formula & space group & case & functional & result \\
\hline
MoSSe & Cm & under biaxial strain of -1.2% in the (100) plane & PBE+D3(BJ) & longest distance from Mo to its first shell of neighbours 2.523 Å; strain normal to the (100) plane 0.473 % \\
TaW$_{3}$Mo$_{2}$ & Cm & uniaxial strain ∥ [010]: -2% & r²SCAN & longest distance from Mo to its first shell of neighbours 2.783 Å; mean transverse strain 0.644 % \\
WMoO$_{6}$ & Pmm2 & under biaxial strain of -1% in the (010) plane & GGA-PBEsol & longest distance from Mo to its first shell of neighbours 1.893 Å; strain normal to the (010) plane 0.345 % \\
W$_{3}$MoS$_{8}$ & Imm2 & under biaxial strain of -1% in the (010) plane & PBE+D3(BJ) & longest distance from Mo to its first shell of neighbours 2.399 Å; strain normal to the (010) plane 0.341 % \\
WMoS$_{4}$ & Pm & under biaxial strain of +2.25% in the (001) plane & PBE+D3(BJ) & longest distance from Mo to its first shell of neighbours 2.425 Å; strain normal to the (001) plane -1.134 % \\
NbMo$_{3}$Se$_{8}$ & Pmm2 & - & r2SCAN+D3(BJ) & longest distance from Mo to its first shell of neighbours 2.538 Å \\
Mo3ReS8 & Pmm2 & +1% uniaxial strain along [100] & PBE+D3(BJ) & longest distance from Mo to its first shell of neighbours 2.434 Å; mean transverse strain -0.228 % \\
Mo$_{2}$SbS$_{2}$ & P2$_{1}$/m & uniaxial strain ∥ [001]: -2% & GGA-PBE & longest distance from Mo to its first shell of neighbours 2.881 Å; mean transverse strain 0.506 % \\